| compound | space group | system | method | result |
|---|---|---|---|---|
| NbSbO5 | P4/nmm | - | PET-MAD-S 1.6 (machine-learned potential) | mean atomic volume 14.1 Å3/atom |
| delta-Al3Ni2 | P-3m1 | - | DFT-PBEsol | mean atomic volume 13.5 Å3/atom |
| AgAl2S3I | Cm | - | DFT-r2SCAN | ΔEf -1.00 eV atom⁻¹ |
| Sc2PdSi2 | C2/m | uniaxially strained by +2.4% along [001], zero transverse strain | DFT-PBEsol | strain energy Es 5.859 meV per atom; uniaxial normal stress (compression negative) 4.521 GPa |